Simulation summary

SevenNet-l3i5+D3(BJ) (machine-learned potential) run on La2LuScO6 in P3m1, (11-20)-oriented surface, 5.6 Å thick finished: surface energy γ = 1.25 J m-2